DFT results

Calculations on oxygen-vacancy–sulfur complex near the interface of an amorphous HfO$_2$ film on amorphous In$_2$O$_3$ (in the amorphous In$_2$O$_3$, 2.4 Å away from interface 1) with HSE06 (remark: one site in one model; a lower structure may be missing; the passivant doesn't stay bonded at the defect; a nearby site is lower; a lower state of another sort isn't counted; includes a wider rearrangement of the stack; not checked against measurements) yield a passivation reaction energy (negative if exothermic) exchanging atoms with orthorhombic S$_8$, Fermi level at mid-gap of amorphous In$_2$O$_3$ of -3.67 eV and a ΔE$_{rxn}$ for passivation from H$_2$S releasing H$_2$ (exothermic negative), at mid-gap E$_F$ of amorphous In$_2$O$_3$ of -3.24 eV.
With HISS, we obtain for a regular As-As bond with an added S atom near the Al$_2$O$_3$/As-terminated In$_{0.5}$Ga$_{0.5}$As(001) interface (d = 1.2 Å into In$_{0.5}$Ga$_{0.5}$As, interface 1: upper As-term. In$_{0.5}$Ga$_{0.5}$As(001)/Al$_2$O$_3$) (remark: one site in one model; the passivant doesn't stay bonded at the defect; includes a wider rearrangement of the stack; not checked against measurements) a passivation reaction energy (negative if exothermic) exchanging atoms with orthorhombic S8 (Fermi level at mid-gap of In0.5Ga0.5As) of -0.63 eV and a passivation reaction energy (negative if exothermic) from H2S, releasing H2 (Fermi level at mid-gap of In0.5Ga0.5As) of -0.13 eV.
Calculations on an O vacancy with added S near the interface of amorphous SiO2 on amorphous InGaZnO4 (0.3 Å into the amorphous SiO2 from interface 1) with r2SCAN (remark: one site in one model; a nearby site is lower; a lower state of another sort isn't counted; not checked against measurements) yield a passivation reaction energy (negative if exothermic) exchanging atoms with orthorhombic S$_8$, Fermi level at mid-gap of amorphous InGaZnO$_4$ of 0.43 eV and a ΔE$_{rxn}$ for passivation from H$_2$S releasing H$_2$ (exothermic negative), at mid-gap E$_F$ of amorphous InGaZnO$_4$ of 0.71 eV.